Computed values

PBEsol run on Hg3WN4 (space group I-42m, no. 121) finished: density of states within about 0.2 eV of the Fermi energy = 0.152 states/eV per atom
HSE06 run on B1 scandium monosulfide, +3.6% uniaxial strain along [110] finished: density of states within about 0.2 eV of the Fermi energy = 0.409 states/eV per atom, Fermi-surface average of v_F = 9.008 10⁵ m/s, E_strained − E_unstrained = 7.817 meV atom⁻¹, uniaxial stress (tension positive) = 3.845 GPa
LDA run on ZnAu2Al (space group P4/mmm, no. 123) finished: density of states within about 0.2 eV of the Fermi energy = 0.232 states/eV per atom, Fermi-surface average of v_F = 11.87 10⁵ m/s
LDA run on Rh2CuIn3 (space group Cmmm) finished: density of states within about 0.2 eV of the Fermi energy = 0.452 states/eV per atom
PBEsol run on YTa2Si2C (space group P4/mmm, no. 123) finished: density of states within about 0.2 eV of the Fermi energy = 0.441 states/eV per atom, Voigt–Reuss–Hill shear modulus = 87.51 GPa, isotropic Young's modulus in the Voigt–Reuss–Hill (VRH) scheme = 224.4 GPa, stiffness matrix element C11 = 385.3 GPa, stiffness matrix element C12 = 71.73 GPa, stiffness matrix element C13 = 104.3 GPa
HSE06 run on Nb2WSi6 (space group C222, no. 21), on the lattice of V2WSi6 finished: density of states within about 0.2 eV of the Fermi energy = 0.210 states/eV per atom
r2SCAN run on Pt3Cd (space group P4/mmm, no. 123), on the lattice of Pt3Au finished: density of states within about 0.2 eV of the Fermi energy = 1.043 states/eV per atom, Fermi-surface average of v_F = 3.790 10⁵ m/s, orientationally averaged unscreened plasma frequency = 6.352 eV, basal-plane Drude plasma energy ħω_p = 7.222 eV, c-axis unscreened plasma energy = 4.092 eV, orientation-averaged ρλ product = 7.501 10⁻¹⁶ Ω m²
optB88-vdW run on VRuCo2 (space group P4/mmm) finished: density of states within about 0.2 eV of the Fermi energy = 1.032 states/eV per atom, Fermi-surface average of v_F = 3.216 10⁵ m/s
HSE12s run on CaRuSn (space group P4/nmm) finished: density of states within about 0.2 eV of the Fermi energy = 0.237 states/eV per atom
rVV10 run on Zr2GaSb3 (space group P-4m2, no. 115) finished: density of states within about 0.2 eV of the Fermi energy = 0.376 states/eV per atom
HSE06 run on ScTaP2 (space group P4/mmm, no. 123) finished: density of states within about 0.2 eV of the Fermi energy = 0.405 states/eV per atom, Fermi-surface average of v_F = 8.218 10⁵ m/s, Voigt–Reuss–Hill shear modulus = 84.06 GPa, isotropic Young's modulus in the Voigt–Reuss–Hill (VRH) scheme = 212.9 GPa, stiffness matrix element C11 = 250.7 GPa, stiffness matrix element C12 = 146.7 GPa
r2SCAN+rVV10+SOC run on Ti3B4 (space group Immm) finished: density of states within about 0.2 eV of the Fermi energy = 0.308 states/eV per atom
PBEsol run on ZrWCoSi2 (space group I-4m2, no. 119), -1.5% biaxial strain in the (110) plane finished: density of states within about 0.2 eV of the Fermi energy = 0.864 states/eV per atom, spin polarization P close to the Fermi level = -31.56 %, largest local magnetic moment (spin contribution) = 0.768 μ_B, E_strained − E_unstrained = 7.310 meV atom⁻¹, average of the two in-plane principal stresses (tension taken as positive) = -5.170 GPa
sX-LDA run on ordered Ba0.5Ca0.5AuAg (space group P-3m1, no. 164) finished: density of states within about 0.2 eV of the Fermi energy = 0.278 states/eV per atom
r2SCAN run on Ba2IrCu (space group R3m, no. 160), at 2 GPa finished: density of states within about 0.2 eV of the Fermi energy = 0.411 states/eV per atom
PBEsol run on Nb2MoAu (space group Fm-3m, no. 225) (remark: doubtful: the average over energy may be far from the value at the Fermi level itself, and can even change the other way) finished: density of states within about 0.2 eV of the Fermi energy = 0.974 states/eV per atom
HSE06 run on Pd2Au2Sn (space group I4/mmm), on the lattice of Pd2Au2Al finished: density of states within about 0.2 eV of the Fermi energy = 0.269 states/eV per atom
HISS+SOC run on ZrMo2AlN4 (space group P3m1, no. 156) finished: density of states within about 0.2 eV of the Fermi energy = 0.253 states/eV per atom
BEEF-vdW run on NbW2CN2 (space group Cm) finished: density of states within about 0.2 eV of the Fermi energy = 0.325 states/eV per atom
r2SCAN+rVV10 run on Pt2Ge (space group P63/mmc, no. 194), on the lattice of Ni2Ge finished: density of states within about 0.2 eV of the Fermi energy = 0.343 states/eV per atom
BLYP run on LaMgNi2Ga2 (space group P-3m1, no. 164), at 3 GPa finished: density of states within about 0.2 eV of the Fermi energy = 0.644 states/eV per atom
LDA run on Ti3NiPd2Ge3 (space group Amm2, no. 38), +4.5% uniaxial strain along [100] finished: density of states within about 0.2 eV of the Fermi energy = 0.663 states/eV per atom, E_strained − E_unstrained = 13.44 meV atom⁻¹, uniaxial stress (tension positive) = 6.849 GPa
PBEsol+U+SOC run on ScAg2Si2 (space group I4/mmm, no. 139), on the lattice of EuAg2Si2 finished: density of states within about 0.2 eV of the Fermi energy = 0.295 states/eV per atom
AM05 run on Sn2GeSi (space group Pmm2), +0.75% biaxial strain in the (001) plane finished: density of states within about 0.2 eV of the Fermi energy = 0.065 states/eV per atom, E_strained − E_unstrained = 0.882 meV atom⁻¹, average of the two in-plane principal stresses (tension taken as positive) = 0.667 GPa
LDA run on Ca2PtGaO6 (space group R-3, no. 148), at 4 GPa finished: density of states within about 0.2 eV of the Fermi energy = 0.498 states/eV per atom
TPSS run on Hf2SnSb3 (space group P-4m2, no. 115), +2.25% biaxial strain in the (100) plane, other dimensions held finished: density of states within about 0.2 eV of the Fermi energy = 0.407 states/eV per atom
HSE06 run on Sc2Ag2C (space group R-3m) finished: density of states within about 0.2 eV of the Fermi energy = 0.315 states/eV per atom
HISS run on SrIr2As2 (space group I4/mmm, no. 139) finished: density of states within about 0.2 eV of the Fermi energy = 0.328 states/eV per atom
r2SCAN run on Cu3Ir4Sn2 (space group P-3m1, no. 164) finished: density of states within about 0.2 eV of the Fermi energy = 0.546 states/eV per atom
HSE06 run on AuCu6Zn (space group P4/mmm, no. 123), on the lattice of NiCu6Zn finished: density of states within about 0.2 eV of the Fermi energy = 0.188 states/eV per atom
optB88-vdW run on MgZrZn (space group P4/nmm), +2.4% biaxial strain in the (001) plane finished: density of states within about 0.2 eV of the Fermi energy = 0.689 states/eV per atom
LDA run on HgGa4P4Te (space group R3m, no. 160) finished: density of states within about 0.2 eV of the Fermi energy = 0.080 states/eV per atom